Simulation summary

Calculations on monoclinic Br5Ca2I3Sr2 (Cm) with DFT (LDA) (remark: doubtful: it includes the strain energy of another functional's geometry) yield a formation energy per atom of -2.22 eV/atom.

Calculations on tetragonal AuPd2Sc (P4/mmm) with DFT (LDA) yield a formation energy per atom of -0.90 eV/atom.